Computed values

Fe on Ta's site in Ta3N5 (Cmcm) (on the 4c site with 6 N neighbours at a mean 2.08 Å) was studied in r²SCAN, where its distance from the Fe atom to its nearest neighbour, N (charge +4) equals 1.91 Å, its displacement of the Fe atom from the lattice site (charge +4) equals 0.38 Å, its distance from the Fe atom to its nearest neighbour, N (charge -3) equals 2.01 Å and its displacement of the Fe atom from the lattice site (charge -3) equals 0.08 Å. Within GGA-PBEsol, substitutional Au (AuPt) in Pt (platinum) (remark: this method missed its lab check) is found to have a change in formation energy at a hydrostatic volume change of -1.5% of 48 meV, a change in formation energy at a hydrostatic volume change of +1.5% of -48 meV, a change in formation energy at -2% biaxial strain in the (111) plane of 53 meV, a change in formation energy at +2% biaxial strain in the (111) plane of -45 meV, a change in formation energy at -1% strain under uniaxial stress along [100] of 5 meV and a change in formation energy at +1% strain under uniaxial stress along [100] of -6 meV.